DFT results

[HSE06] La on Ti's site in a stack of monoclinic HfO2(010) between TiN(001) electrodes with 7.5 more O per nm², in the electrode's outer plane at interface 1, at a site bonded to 5 N + 1 O, 9.4×10¹³ per cm² (remark: one site in one model; a hybrid's energy for a metal is a doubtful reference; not checked against measurements): formation energy E_form at the metal electrode's Fermi level (chemical potentials from dhcp La and hcp Ti) = 0.13 eV
[HSE06] Si_Hf defect in a Mo(110)/monoclinic HfO2(010)/Mo(110) capacitor (O excess of 5.6 nm⁻²), 10.6 angstrom from the electrode's outer atomic plane at interface no. 2, inside monoclinic HfO2, bonding partners 7 O, 9.4×10¹³ per square centimetre (remark: one site in one model; a hybrid's energy for a metal is a doubtful reference; not checked against measurements): formation energy ΔE_form at μe = electrode Fermi energy (reference phases: Si and HCP Hf) = 4.61 eV